{"compound": "C dangling bond (backed by three C, a C on a Si site of the top layer) with added O near the interface of SiO2 on the polar faces of 4H-SiC (model 4)", "system": "1.1 Å inside 4H-SiC from interface 1, SiO2/4H-SiC on the (0001) Si face", "method": "DFT (r2SCAN)", "remark": "one site in one model; shallow levels aren't counted; a lower structure may be missing; the passivant also bonds to other atoms; the defect moves or rebonds away from this site; its depth differs with its charge", "lowest-formation-energy charge state with the Fermi level at the valence band edge of 4H-SiC [e]": 1, "stable charge state at the CBM of 4H-SiC [e]": -1}